DFT results

Calculations on a 2D slab of Pb6SnGeI16 with HSE06 hybrid DFT (remark: doubtful: it includes the strain energy of another functional's geometry) yield a mixing enthalpy ΔH_mix with respect to Pb3SnI8 and Pb3GeI8 in the same 2D structure of -1.283 meV atom⁻¹.